Computed values

Calculations on the reaction O-H* + Ru(acac)2(CO)2 → O-Ru(acac)(CO)2* + Hacac (Ru(acac)2(CO)2 = bis(acetylacetonato)dicarbonylruthenium) at a full inhibitor layer of bis(dimethylamino)dimethylsilane (bound by SiMe2(NMe2)2 + H* → SiC4H12N* + C2H7N; 0.7 per nm²) on methylated amorphous SiO2 (a model of SiOCH), with 2.8 Si-CH3 and 1.4 OH per nm² (1.45 nm² cell, gas at 10 Pa) with transition-state theory on optB88-vdW//r2SCAN+rVV10 (remark: not checked against measurements; one patch of a glass that a learned potential made; the slab may have a lower form; with estimated vibrations) yield a −k_B d ln k_des/d(1/T) of the gaseous product at 250 °C of 1.30 eV and a log10 k_des (k_des in s⁻¹) for the gaseous product at 250 °C of 6.3.